Computed values

TaPd2 [Immm], Sn substituting for Pd, 1 in 18; hybrid DFT (HSE06) (remark: doubtful: it includes the strain energy of another functional's geometry); ΔE_sub 0.51 eV
Ca3YZr2N6, (010) film, about 10 Å thick ({11-20} on the underlying hexagonal axes), with Cd for the outermost Ca; DFT (PBEsol); average nearest-neighbor distance 2.190 angstrom; distance between the outermost atomic planes 8.294 angstrom; dNN between a substituted site and the rest of the film 2.365 angstrom
Mg₂Sc₃Ag [P4/mmm, tetragonal], neutral vacant Mg site (Va_Mg), simulation box of 24 atoms; DFT (r2SCAN); near-Fermi-level density of states (DOS, window half-width ≈ 0.4 eV) 1.038 states/eV per atom
Ga₃AlSiO₈ [Cm, monoclinic], Cl substituting for O (Cl_O) (site 2 of 8), sublattice concentration 1/16; DFT (r2SCAN); calculated largest eigenvalue gap in the neighborhood of the Fermi level 3.259 eV; calculated highest occupied to lowest unoccupied eigenvalue gap 0.000 eV